First-principles data

r²SCAN predicts that the (001) surface of GeSi3H2Cl2 (Pm) has a γ$_{surf}$ of 0.05 J/m².
r²SCAN gives orthorhombic niobium digermanide (Cccm, no. 66) a D$_{calc}$ of 8.13 g/cc, an energy above the lowest-energy combination of other phases of 87 meV/atom, an energy of cohesion of 4.97 eV/atom and a density of states at the Fermi level of 0.49 per eV per atom. In the lab, NbGe2 (CrSi2 type, P6222) shows a density of 8.2 g/cm³ (x-ray density).
HSE06 predicts that hexagonal sodium rhenium nitride (NaReN$_2$) (P6$_3$/mmc, no. 194) has a calculated band-gap energy of 0.70 eV.
r²SCAN gives trigonal platinum niobium nitride (Pt$_2$Nb$_{14}$N$_{13}$) (P3m1, no. 156) a bulk elastic modulus of 303 GPa.
r²SCAN gives the (010) surface of Zr2AuN (Cmcm) (remark: on (010), with the saddle 0.19 eV below the gas) a kinetic barrier to dissociative adsorption of H$_2$O gas with the r2SCAN meta-GGA of 0.00 eV.
band alignment in G0W0 (on r²SCAN's bands) gives a (001) slab of triclinic aluminum niobium fluoride (AlNbF$_8$) (P$\bar{1}$, no. 2) a G0W0 ionization potential of 12.97 eV and an electron affinity χ of the lowest-energy surface from G_0W_0 of 3.00 eV.
r²SCAN gives O$_{\mathrm{i}}$ in rhombohedral barium zinc oxide (Ba$_3$ZnO$_4$) (R$\bar{3}$c, no. 167) a binding energy for single-O insertion of 0.39 eV, a partial atomic volume of a single added O atom of 7.2 Å^3 and a net spin moment change of the simulation cell after inserting one oxygen atom of 0.00 μ_B.
r²SCAN with independent particles and HSE06's gap, at 589 nm gives rhombohedral thallium yttrium oxide (Tl$_3$Y$_5$O$_{12}$) (R$\bar{3}$, no. 148) (gap: HSE06, wavelength: 589, thickness: 500) a sub-direct-gap refractive index n(589 nm) of 2.14 and an optical birefringence at λ = 589 nm (provided ħω is below the direct bandgap) of 0.032.